Calculated properties

Sc2Se3 in P21/m by GGA-PBEsol => average volume per atom 24 Å3/atom